DFT results

compound; system; method; remark; integrated spin density summed over all Hf sites [electrons]; integrated spin density summed over all O sites [electrons]; integrated spin density summed over all Sc sites [electrons]; integrated spin density summed over all Ti sites [electrons]
monoclinic hafnia; titanium–scandium complex (TiHf–ScHf), 0 charge state, S = 1/2, symmetry close to C1; HSE06; a lower, rearranged state exists; -0.03; 1.04; -0.01; 0.00